Simulation summary

crystal	symmetry	case	theory	result
MgZnZrO$_{4}$	Imma, no. 74	(110) face, terminated by half a layer of Zn over MgZrO$_{4}$	r2SCAN	outward displacement of the outermost Zn atoms relative to the slab centre -0.83 angstrom
Zr2Ir	I4/mcm	(101) surface, ending in Zr over Ir	r2SCAN	outward displacement of the outermost Zr atoms relative to the slab centre -0.08 angstrom
VCrB$_{3}$	Cmcm, no. 63	(131) face, terminated by B over CrB$_{2}$	r2SCAN	outward displacement of the outermost B atoms relative to the slab centre -0.06 angstrom
FeC$_{6}$H$_{2}$O$_{4}$N$_{2}$·2H$_{2}$O	P$\bar{1}$, no. 2	(110) face, terminated by O over 2 H	r2SCAN+rVV10	outward displacement of the outermost O atoms relative to the slab centre 0.32 angstrom
PtBi$_{2}$	Pbca, no. 61	(010) face, terminated by Bi over Pt	r2SCAN+rVV10	outward displacement of the outermost Bi atoms relative to the slab centre -0.19 angstrom
BaSb2	P21/m	(100) surface, ending in Ba over Sb	r2SCAN+rVV10	outward displacement of the outermost Ba atoms relative to the slab centre -0.31 angstrom
AlWO4	C2/m	(20-1) surface, ending in O over O and Al	r2SCAN+U	outward displacement of the outermost O atoms relative to the slab centre -0.15 angstrom
Ba2YInS5	Cmc21	(010) surface, ending in S over InS	r2SCAN+rVV10	outward displacement of the outermost S atoms relative to the slab centre -0.05 angstrom
triclinic Chevrel phase EuMo$_{6}$S$_{8}$	-	(001) face, terminated by half a layer of Eu over S	r2SCAN	outward displacement of the outermost Eu atoms relative to the slab centre -1.25 angstrom
Ti4CO	I41md	(100) surface, ending in Ti over Ti2CO	r2SCAN	outward displacement of the outermost Ti atoms relative to the slab centre -0.14 angstrom
Zr2Co	I4/mcm	(101) surface, ending in Zr over Co	r2SCAN	outward displacement of the outermost Zr atoms relative to the slab centre -0.11 angstrom
Ge$_{5}$Te$_{4}$S	Imm2, no. 44	(100) face, terminated by Ge$_{5}$Te$_{4}$S over Ge$_{5}$Te$_{4}$S	r2SCAN+rVV10	outward displacement of the outermost S atoms relative to the slab centre -0.69 angstrom
Sr$_{3}$TiO$_{5}$	I4/mcm, no. 140	(112) face, terminated by half a layer of Sr$_{4}$O$_{2}$ over 2 O	r2SCAN	outward displacement of the outermost O atoms relative to the slab centre 0.01 angstrom
BaZn$_{2}$Si$_{2}$	I4/mmm, no. 139	(101) face, terminated by half a layer of Ba over Zn	r2SCAN	outward displacement of the outermost Ba atoms relative to the slab centre -0.10 angstrom
perovskite SrTaO2N	I4/mcm	(101) surface, ending in half a plane of SrN over O	r2SCAN	outward displacement of the outermost Sr atoms relative to the slab centre 0.14 angstrom; outward displacement of the outermost N atoms relative to the slab centre -0.16 angstrom
W5Si3	I4/mcm	(101) surface, ending in W over Si	r2SCAN	outward displacement of the outermost W atoms relative to the slab centre -0.43 angstrom